First-principles data

| compound | space group | case | functional | result |
|---|---|---|---|---|
| RuAg2Cu3 | No. 156 | - | r2SCAN | lattice parameter a 2.707 Å; unit cell dimension c 13.25 Å; calculated density 10.03 g/cm^3; average nearest-neighbor distance 2.611 Å |
| PdNi2Si2 | I4/mmm | at 6 GPa | r2SCAN | lattice parameter a 3.541 Å; unit cell dimension c 10.01 Å; calculated density 7.412 g/cm^3; average nearest-neighbor distance 2.344 Å; d_min(Si–first shell) 2.244 Å; d_max from Si to its first coordination shell 2.245 Å |
| LaMnIn5 | P4/mmm | - | PBEsol | lattice parameter a 4.666 Å; unit cell dimension c 7.602 Å; calculated density 7.705 g/cm^3; average nearest-neighbor distance 2.912 Å; d_min(Mn–first shell) 2.759 Å; d_max from Mn to its first coordination shell 2.759 Å |
| KNbS3 | No. 38 | [001] axis strained uniaxially by -3.6% | PBEsol | lattice parameter a 4.716 Å; b 6.921 Å; unit cell dimension c 6.916 Å; calculated density 3.357 g/cm^3; average nearest-neighbor distance 2.479 Å; d_max from Nb to its first coordination shell 2.427 Å |
| Ta8Co2AlGa | No. 89 | (001) plane strained biaxially by -2% | r2SCAN | lattice parameter a 6.114 Å; unit cell dimension c 5.071 Å; calculated density 14.56 g/cm^3; average nearest-neighbor distance 2.541 Å; d_min(Ga–first shell) 2.535 Å; d_max from Ga to its first coordination shell 2.715 Å |
| Zr4PSe5 | No. 12 | (001) plane strained biaxially by +0.8% | r2SCAN | lattice parameter a 16.69 Å; b 3.791 Å; unit cell dimension c 7.598 Å; calculated density 5.593 g/cm^3; average nearest-neighbor distance 2.655 Å; d_min(Se–first shell) 2.675 Å |
| Zr2MnS4 | Fd-3m | no spin | PBEsol | lattice parameter a 10.17 Å; calculated density 4.617 g/cm^3; average nearest-neighbor distance 2.270 Å |
| ZrPt3Se5Te3 | No. 156 | - | r2SCAN+rVV10 | lattice parameter a 3.827 Å; unit cell dimension c 22.35 Å; calculated density 8.518 g/cm^3; average nearest-neighbor distance 2.636 Å; d_min(Se–first shell) 2.536 Å; d_max from Se to its first coordination shell 2.564 Å |